First-principles data

Crystal	Space group	System	Theory	Result
Fe3AlO6	R3, rhombohedral	ε_[0001] = +1.6%, uniaxial	SevenNet-l3i5 (machine-learned potential)	energy difference ΔE with respect to the unstrained lattice 1.905 meV/atom; axial stress under uniaxial loading (tensile positive) 3.806 GPa
L12 NiAu3	Pm-3m, cubic	ε_[110] = +3%, uniaxial	EAM (force field)	energy difference ΔE with respect to the unstrained lattice 4.167 meV/atom; axial stress under uniaxial loading (tensile positive) 2.649 GPa
ordered Sn0.5Ge0.5O2	Pmn21, orthorhombic	ε_[100] = -1%, uniaxial	PET-OMAD-S (machine-learned potential)	energy difference ΔE with respect to the unstrained lattice 1.102 meV/atom; axial stress under uniaxial loading (tensile positive) -3.284 GPa
K3ZnH5	I4/mcm	+1.5% biaxial strain in the (100) plane, other dimensions held	PBEsol	energy difference ΔE with respect to the unstrained lattice 0.083 meV/atom; half-trace of the in-plane stress tensor (compression negative) 0.673 GPa
WS2	P63/mmc, hexagonal	+2.4% biaxial strain parallel to (0001)	PET-MAD-S 1.6+D3(BJ) (machine-learned potential)	energy difference ΔE with respect to the unstrained lattice 21.22 meV/atom; half-trace of the in-plane stress tensor (compression negative) 7.694 GPa
HfTiVN3	I4mm, tetragonal	-0.5% biaxial strain parallel to (001)	MACE-MPA-0 (machine-learned potential)	energy difference ΔE with respect to the unstrained lattice 0.869 meV/atom; half-trace of the in-plane stress tensor (compression negative) -2.749 GPa
KNaTiO3	C2/c, monoclinic	ε_[010] = -3%, uniaxial	PET-OMAD-S (machine-learned potential)	energy difference ΔE with respect to the unstrained lattice 3.563 meV/atom; axial stress under uniaxial loading (tensile positive) -2.748 GPa
spinel GeFe2O4	-	+2.4% biaxial strain in (110), no Poisson relaxation	MACE-MPA-0 (machine-learned potential)	energy difference ΔE with respect to the unstrained lattice 13.95 meV/atom; half-trace of the in-plane stress tensor (compression negative) 7.978 GPa
Al2PAs	P3m1	-3% uniaxial strain along [0001]	GFN1-xTB (tight binding)	energy difference ΔE with respect to the unstrained lattice 7.566 meV/atom; axial stress under uniaxial loading (tensile positive) -3.742 GPa
LiAuI4	P21/c, monoclinic	+1% biaxial strain parallel to (001)	PET-OMAD-S+D3(BJ) (machine-learned potential)	energy difference ΔE with respect to the unstrained lattice 0.671 meV/atom; half-trace of the in-plane stress tensor (compression negative) 0.354 GPa
Mo4Se7S	-	sheet, +1% biaxial strain in its plane	Stillinger-Weber (force field)	energy difference ΔE with respect to the unstrained lattice 2.517 meV/atom; mean in-plane 2D stress (positive = tensile) 1.267 N/m
MnCoPd3Ni3	P4mm, tetragonal	uniaxially strained by +2% along [001], zero transverse strain	PET-OMat-S (machine-learned potential)	energy difference ΔE with respect to the unstrained lattice 3.191 meV/atom; axial stress under uniaxial loading (tensile positive) 3.936 GPa